compound	space group	system	method	remark	result
stannite-type Cu2CdGeTe4	-	substitutional scandium impurity at the cadmium site, substituted fraction x = 1/4	GGA-PBEsol	doubtful	total spin magnetic moment of the cell 0.347 μ_B; largest atomic spin magnetic moment 0.093 μ_B
YGaAl2N4	#6	substitutional zinc impurity at the gallium site, substituted fraction x = 1/4	r²SCAN	-	total spin magnetic moment of the cell 1 μ_B; largest atomic spin magnetic moment 0.207 μ_B
beta-InSe	-	substitutional tungsten impurity at the selenium site, substituted fraction x = 1/16	LDA	-	total spin magnetic moment of the cell 0.001 μ_B; largest atomic spin magnetic moment 0.000 μ_B
HgTe	#216	substitutional cobalt impurity at the mercury site, substituted fraction x = 1/16	MS-PBEl	-	total spin magnetic moment of the cell 2.926 μ_B; largest atomic spin magnetic moment 2.284 μ_B
Al6C3N2	#166	substitutional iron impurity at the aluminum site (next to 3 C), substituted fraction x = 1/24	r2SCAN+rVV10	doubtful: the moment doesn't fit the electron count, so bands are partly filled on this k-mesh	total spin magnetic moment of the cell 4.333 μ_B; largest atomic spin magnetic moment 3.143 μ_B
skippenite (Bi2Se2Te)	#166	substitutional phosphorus impurity at the selenium site, substituted fraction x = 1/14	r2SCAN+D3(BJ)	doubtful	total spin magnetic moment of the cell 0.500 μ_B; largest atomic spin magnetic moment 0.136 μ_B
thortveitite-type In2Si2O7	-	substitutional sodium impurity at the indium site, substituted fraction x = 1/6	r²SCAN	-	total spin magnetic moment of the cell 2 μ_B; largest atomic spin magnetic moment 0.298 μ_B
15R-SiC	#160	substitutional zinc impurity at the silicon site (site 3 of 5), substituted fraction x = 1/35	r²SCAN	-	total spin magnetic moment of the cell 2 μ_B; largest atomic spin magnetic moment 0.317 μ_B
zinc-blende GaN	F-43m	Ag substituting for Ga, 1 in 16	LDA	-	total spin magnetic moment of the cell 1.995 μ_B; largest atomic spin magnetic moment 0.396 μ_B
Ag3PS4	#31	substitutional selenium impurity at the silver site (site 1 of 2), substituted fraction x = 1/12	r²SCAN	-	total spin magnetic moment of the cell 1 μ_B; largest atomic spin magnetic moment 0.247 μ_B
Li2Ba2ZrS5	#12	substitutional nickel impurity at the lithium site, substituted fraction x = 1/6	PBEsol+SOC	-	total spin magnetic moment of the cell 1.007 μ_B; largest atomic spin magnetic moment 0.721 μ_B; maximum absolute m_orb over all atomic sites 0.145 μ_B
m-ZrO2	-	substitutional gallium impurity at the zirconium site, substituted fraction x = 1/8	TM	doubtful	total spin magnetic moment of the cell 1 μ_B